First-principles data

Hf2Ta3V2C7 in R3m | r²SCAN | formation energy per atom -0.79 eV/atom